PdFe3Ti4 (P4/mmm), neutral iron vacancy (V_Fe) (site 3 of 3), relative to the pure elements, supercell of 32 atoms
functional: MACE-MPA-0 (machine-learned potential)
defect formation enthalpy ΔH_f: 1.46 eV

Hf2Se3Te (P2/m), neutral Li interstitial, 24-atom cell, from the pure elements
functional: rVV10
defect formation enthalpy ΔH_f: -1.40 eV

IrLaGe2Si (I4mm), neutral iridium on the lanthanum site (Ir_La), relative to the pure elements, supercell of 25 atoms
functional: r2SCAN meta-GGA
defect formation enthalpy ΔH_f: 5.28 eV

Zn3CdS2Se2 (R3m), neutral cadmium vacancy (V_Cd), relative to the pure elements, supercell of 32 atoms
functional: PET-OMat-S+D3(BJ) (machine-learned potential)
defect formation enthalpy ΔH_f: 3.35 eV

CuAgSrGe2 (I-4m2), neutral strontium vacancy (V_Sr), relative to the pure elements, supercell of 25 atoms
functional: optB86b-vdW
remark: doubtful: it includes the strain energy of another functional's geometry
defect formation enthalpy ΔH_f: 3.89 eV

Al6InYN8 (Pm), neutral aluminum vacancy (V_Al) (site 2 of 6), relative to the pure elements, supercell of 32 atoms
functional: SCAN
remark: doubtful: it includes the strain energy of another functional's geometry
defect formation enthalpy ΔH_f: 8.20 eV

IrRuNbMg (F-43m), neutral ruthenium vacancy (V_Ru), relative to the pure elements, supercell of 32 atoms
functional: PET-OMAD-S (machine-learned potential)
defect formation enthalpy ΔH_f: 1.64 eV

Ag2MgBa2 (P4/mbm), neutral magnesium vacancy (V_Mg), relative to the pure elements, supercell of 30 atoms
functional: HSE06 hybrid DFT
remark: doubtful: it includes the strain energy of another functional's geometry
defect formation enthalpy ΔH_f: 0.47 eV

CrNiGe (Cmcm), neutral Ni vacancy, 24-atom cell, from the pure elements
functional: DFT-LDA
remark: doubtful: it includes the strain energy of another functional's geometry
defect formation enthalpy ΔH_f: 0.98 eV

Ta2NbCr5N4 (P4mm), neutral N vacancy (next to 1 Cr, 4 Nb and 1 Ta), 48-atom cell, from the pure elements
functional: MACE-MPA-0 (machine-learned potential)
defect formation enthalpy ΔH_f: 2.18 eV

Cd7Se5Te2 (I-4m2), neutral selenium vacancy (V_Se) (site 3 of 3), relative to the pure elements, supercell of 28 atoms
functional: HSE06 hybrid DFT
defect formation enthalpy ΔH_f: 2.70 eV

Ag7Au4 (P-6m2), neutral gold on the silver site (Au_Ag) (11-fold site), in the gold-rich limit, using a cell of 33 atoms
functional: PET-OMat-S (machine-learned potential)
defect formation enthalpy ΔH_f: -0.04 eV

Ti3Zr5N8 (P2/m), neutral hydrogen interstitial defect (H_i), relative to the pure elements, supercell of 32 atoms
functional: HSE06 hybrid DFT
remark: doubtful: it includes the strain energy of another functional's geometry
defect formation enthalpy ΔH_f: 1.58 eV

MoWSe4 (P-6m2), neutral fluorine interstitial defect (F_i), relative to the pure elements, supercell of 24 atoms
functional: DFT-LDA
remark: doubtful: it includes the strain energy of another functional's geometry
defect formation enthalpy ΔH_f: -0.71 eV

Ru2CoNi2Al5 (P4/mmm), neutral Ni vacancy, 40-atom cell, from the pure elements
functional: r2SCAN meta-GGA
defect formation enthalpy ΔH_f: 1.60 eV

La3FeGa3Ge2 (P31m), neutral Ga-on-Ge antisite, 27-atom cell, from the pure elements
functional: DFT (PBEsol)
remark: doubtful: the cells may be in different spin or electronic states, so their differences needn't come from the stated change
defect formation enthalpy ΔH_f: 0.58 eV